DFT results

r²SCAN+rVV10 gives Eu₂SbI [R3̄m, #166] (remark: the magnetic order is undecided) a magnetic moment of 0.00 Bohr magnetons per atom.
r²SCAN+U predicts that Fe₃O₄ (triiron tetraoxide) [Pmma, #51] has a calculated E_gap of 0.44 eV.
PBE gives FeWO₄ (ferrous tungstate) [P2/c, #13] a ΔE_f of -1.73 eV per atom. As measured, it has a formation enthalpy of -1155 kJ/mol (298 K).
r²SCAN gives barium strontium titanium selenide (BaSrTi₂Se₆) [C2, #5] a magnetic moment of 0.00 Bohr magnetons per atom.